DFT results

HISS gives near-interface O_C in SiO2/4H-SiC (polar faces) (0.1 Å into the amorphous SiO2 from interface 2, the C face, (000-1), of 4H-SiC against SiO2, at a site bonded to 4 Si) (remark: one site in one model; the same calculation in HSE06 missed its lab check) a transition level above valence band of 4H-SiC (+2/+1) of 1.97 eV and a transition level above valence band of 4H-SiC (+1/0) of 2.14 eV.